Computed values

GeSi4C5 [I-4m2], +1.2% uniaxial strain along [110] by r2SCAN+D3(BJ) (remark: doubtful) => mean electron effective mass 0.30 m_e